Computed values

Task: estimate the PBE0 result for a neutral H self-interstitial in SrBeAsH (space group P3m1) (simulation box of 36 atoms).
Answer: theoretical largest gap near EF 1.409 eV, theoretical HOMO-LUMO energy gap ΔEHL 0.808 eV, M_tot per cell 1 Bohr magnetons and maximum local spin moment 0.185 Bohr magnetons

Task: estimate the SOGGA result for Ag replacing In in rock-salt indium phosphide (space group Fm-3m) (12.5% Ag substitution).
Answer: N(E) within ~0.4 eV of EF 0.477 states/eV per atom

Q: What does PBE0 give for ordered BeZn0.5Cd0.5S0.5Te1.5 (space group C2) (remark: doubtful: it includes the strain energy of another functional's geometry)?
A: The E_mix (ref. Be2Cd2STe3 and Be2Zn2STe3, both Pmm2) is 4.847 meV/atom.

Q: What does hybrid DFT (HSE06) give for a (11-20)-oriented barium hexafluorotitanate surface (space group R-3m) (7.4 Å thick film)?
A: The theoretical energy gap is 7.11 eV.

Q: What does hybrid DFT (HSE06) give for a (001)-oriented Bi2SSe2 surface (space group Pnma) (5.8 Å thick film)?
A: The theoretical energy gap is 1.32 eV.

Task: estimate the r²SCAN+SOC result for Hg substituting for Ga (5-fold site) in La2ZnGa3Al4 (space group P-4m2) (1 in 12) (remark: doubtful: it includes the strain energy of another functional's geometry).
Answer: energy of substitution -0.18 eV

Task: estimate the r²SCAN+SOC result for Nb2Zn3Ga (space group R-3m).
Answer: N(E) within ~0.4 eV of EF 0.407 states/eV per atom

Q: What does r²SCAN+D3(BJ) give for a (100)-oriented ordered In0.6Ga0.4As surface (space group C2) (4.7 Å thick film)?
A: The surface energy γ is 1.12 J/m2.

Q: What does AM05 give for the barium copper oxide BaCu3O4 (space group Cmmm)?
A: The maximum local spin moment is 0.002 Bohr magnetons.

Q: What does DFT (PBEsol) give for a (11-20) film of KCuCl2 (about 10 Å thick (on the ordered crystal's own axes), with Na for the outermost K)?
A: The theoretical energy gap is 3.06 eV.

Q: What does hybrid DFT (HSE06) give for PtPdGe2 (space group Pmn21)?
A: The N(E) within ~0.4 eV of EF is 0.233 states/eV per atom.

Task: estimate the rev-vdW-DF2 result for intermetallic PdAg (space group P-6m2).
Answer: N(E) within ~0.4 eV of EF 0.500 states/eV per atom

Task: estimate the DFT (LDA) result for a (001)-oriented intermetallic ScTi3 surface (space group Cmcm) (4.7 Å thick film) (remark: doubtful: it includes the strain energy of another functional's geometry).
Answer: surface energy γ 1.83 J/m2

Q: What does SOGGA11 give for a neutral N vacancy in MgRh2NiN (space group P4/mmm) (30-atom cell)?
A: The N(E) within ~0.4 eV of EF is 0.797 states/eV per atom.

Task: estimate the hybrid DFT (HSE06) result for Sn5Ge8Si (space group Cm).
Answer: theoretical HOMO-LUMO energy gap ΔEHL 0.145 eV

Task: estimate the rev-vdW-DF2 result for Hf2WTiTe8 (space group C2/m).
Answer: N(E) within ~0.4 eV of EF 0.551 states/eV per atom

Task: estimate the DFT (r2SCAN) result for intermetallic Ag7In3 (space group C2/m).
Answer: mean bond length at the In site for 12-fold coordination 2.984 Å

Task: estimate the evGW0@r²SCAN result for Re substituting for Si in chalcopyrite MgSiP2 (space group I-42d) (1 in 8).
Answer: theoretical HOMO-LUMO energy gap ΔEHL 0.666 eV

Q: What does DFT (PBEsol) give for the strontium magnesium oxide SrMg2O3 (space group Immm)?
A: The bulk elastic modulus is 120 GPa.

Q: What does PET-OMAD-S (machine-learned potential) give for Ta5Mo4Pt (space group P4/mmm)?
A: The enthalpy of formation is -0.27 eV atom⁻¹.

Task: estimate the DFT (PBEsol) result for the neutral Sc vacancy in yttrium scandium indium nitride YSc2In3N6 (space group P4/mmm) (simulation box of 48 atoms) (remark: doubtful: the moment doesn't fit the electron count, so bands are partly filled on this k-mesh).
Answer: theoretical largest gap near EF 0.479 eV and theoretical HOMO-LUMO energy gap ΔEHL 0.000 eV

Task: estimate the MACE-MPA-0 (machine-learned potential) result for intermetallic Zn2CuAg12 (space group Immm).
Answer: bulk elastic modulus 82 GPa

Task: estimate the vdW-DF3-opt1 result for Mg4Ag4Ga4Se11I (space group Cm).
Answer: theoretical HOMO-LUMO energy gap ΔEHL 0.000 eV

Q: What does DFT (PBEsol) give for the (11-20) surface of BaAu6Ge (space group R-3m) (10.2 Å film)?
A: The WF is 4.62 eV.

Q: What does vdW-DF-cx give for a neutral Cd-on-Zn antisite (site 2 of 2) in CdSnZn2O4 (space group Pm) (32-atom cell) (remark: doubtful: a label or description may not fit the structure that was computed)?
A: The theoretical largest gap near EF is 0.677 eV and the theoretical HOMO-LUMO energy gap ΔEHL is 0.677 eV.

Task: estimate the DFT (PBEsol) result for a neutral Te vacancy (site 1 of 4) in MgZn3S2Te2 (space group P3m1) (48-atom cell, from the pure elements).
Answer: energy of formation 2.80 eV

Task: estimate the DFT (r2SCAN) result for the (001) surface of WNi8 (space group I4/mmm) (3.5 Å film).
Answer: WF 4.98 eV

Task: estimate the rVV10 result for the nickel aluminum selenide Ni2Al2Se5 (space group P-3m1) (remark: not the ground state; doubtful).
Answer: lowest zone-center optical phonon frequency (negative if imaginary) 17.70 1/cm

Task: estimate the DFT (PBEsol) result for Ti replacing vanadium in A15 V3Pd (substitution level 1/24).
Answer: N(E) within ~0.4 eV of EF 1.305 states/eV per atom

Q: What does SOGGA give for the neutral Cu vacancy (site 3 of 3) in intermetallic PtCu3 (space group C2/m) (simulation box of 32 atoms)?
A: The N(E) within ~0.4 eV of EF is 0.376 states/eV per atom.

Q: What does r²SCAN+SOC give for ZrHf2S (space group Cmcm)?
A: The enthalpy of formation is -0.85 eV atom⁻¹.

Task: estimate the r²SCAN+D3(BJ)-ATM result for Ge replacing As in InAl2P2As (space group P6_3mc) (substitution level 1/8).
Answer: energy of substitution 1.37 eV